Simulation summary

Calculations on rocksalt SiC (Fm-3m) with DFT (r2SCAN) (remark: doubtful: it includes the strain energy of another functional's geometry) yield an energy relative to the R3m structure of 834.9 meV/atom.